## C6MoSi2Ti3 (space group C2, monoclinic), +2% biaxial strain parallel to (001)
SevenNet-0 (machine-learned potential) results
strain energy Es: 4.855 meV/atom
avg. in-plane stress (+ = tension): 3.124 GPa

## AgCZr2 (space group P63/mmc, hexagonal), +1% biaxial strain in (0001), no Poisson relaxation
PET-OMat-S (machine-learned potential) results
strain energy Es: 2.899 meV/atom
avg. in-plane stress (+ = tension): 2.612 GPa

## zirconium trisulfide (space group P21/m, monoclinic), -1% biaxial strain parallel to (001)
GFN1-xTB (tight binding) results
remark: doubtful: it relaxed to a cell whose proportions differ from the given one's by over 8%
strain energy Es: 1.400 meV/atom
avg. in-plane stress (+ = tension): -1.209 GPa

## Hf3Se7TeZr, nanosheet, biaxial in-plane strain ε = +4.8%
GGA-PBEsol results
strain energy Es: 39.49 meV/atom
mean normal membrane stress (tension positive): 3.107 N/m

## In3AlSb4 (space group Pm), -1% uniaxial strain along [100]
GGA-PBE results
strain energy Es: 0.527 meV/atom
stress along the uniaxial loading direction (positive for tension): -0.474 GPa

## Ge5Si9 (space group R3m, rhombohedral), -1.5% biaxial strain parallel to (10-10)
Tersoff (force field) results
strain energy Es: 5.617 meV/atom
avg. in-plane stress (+ = tension): -2.919 GPa

## Cd3HgS3Se (space group Pm), +3% uniaxial strain along [001], other dimensions held
Stillinger-Weber (force field) results
strain energy Es: 7.483 meV/atom
stress along the uniaxial loading direction (positive for tension): 3.058 GPa

## In2AlAs3 (space group I-4m2), -3.6% biaxial strain in the (110) plane
PBE+D3(BJ) results
strain energy Es: 19.55 meV/atom
avg. in-plane stress (+ = tension): -3.343 GPa